First-principles data

LAK with a full core hole on r²SCAN geometries gives an O atom (neighbours Zn at 1.95 Å (which has 4 O), Zn at 1.97 Å (4 O), In at 2.14 Å (6 O), In at 2.28 Å (6 O)) in amorphous InGaZnO4 (defect-free, quenched sample 2, 1 eV broadening, energy scale calibrated to ZnO's measured peak) (remark: not checked against measurements; a learned potential made the glass) a peak cross-section of the O K-edge absorption (1st of 2 peaks) of 0.72 Mb and a peak cross-section of the O K-edge absorption (2nd of 2 peaks) of 1.09 Mb.
r²SCAN ΔSCF on r²SCAN+rVV10 geometries gives an O atom (bonded to C and Al; accepting an H bond from O; one of 2 alike) of intact adsorbed Al(OiPr)3 on hydroxylated α-cristobalite SiO2(101) (single silanols, 4.9 OH/nm²) (coverage 0.61 per nm²) (remark: its lab check passed, but had no case like this) a core-level O 1s binding energy (from the vacuum level of the adsorbate-free surface, calibrated to one measured line) of 536.53 eV, a core-level O 1s binding-energy shift (relative to the substrate's own line) of -1.45 eV, an initial-state part of the O 1s shift (relative to the substrate's own line) of -1.16 eV and a final-state (screening) part of the O 1s shift (relative to the substrate's own line) of -0.29 eV.